Computed values

When FeCoNi2 [Cm] (+2% biaxial strain in the (001) plane) is calculated with DFT (LDA) (remark: doubtful), the net magnetic moment is 1.3 μB per atom.
We ran DFT (PBE) on orthorhombic K1 O1 Te1 Ti1 [Pmm2] (biaxial ε∥ = -1%, (010) plane) and found that its volume is 27 Å³ per atom.
We ran DFT (LDA) on trigonal Al4 S2 Se1 Te1 [P3m1] and found that its volume is 24 Å³ per atom.
When NaZnCO3F [P-6m2] (at 4 GPa) is calculated with vdW-DF-cx, the volume is 11 Å³ per atom.
When Zn2SiO4 [I4/mmm] is calculated with DFT (PBE), the mean electron effective mass is 0.28 electron masses.
When trigonal Al1 Au1 O2 [P3m1] is calculated with LAK, the mean Fermi velocity is 1.473 10⁵ m/s.
We ran DFT (LDA) on cubic C1 Sn1 [Fm-3m] and found that its density of states within about 0.2 eV of the Fermi level is 0.413 states/eV per atom and its mean Fermi velocity is 6.550 10⁵ m/s.
We ran DFT (PBE) on BaYAs [I4/mmm] (-2% biaxial strain in the (110) plane) and found that its strain normal to the (110) plane is 1.015 %.